Calculated properties

We ran r2SCAN on NaHf2ZrO6 in Cm (remark: doubtful: the cell and its end members may not have kept one structure) and found that its energy of mixing from NaZr3O6 and NaHf3O6 in the Cm structure is -13.12 meV/atom.